First-principles data

* wurtzite AlN [P6$_3$mc], Hf$_{Al}$–H$_{i}$ center, in its lowest form at each charge: HSE06 (remark: a charge isn't stable at this strain; not checked against measurements) transition level above the valence band top at +2% biaxial strain in the (001) plane (0/-1) 5.237 eV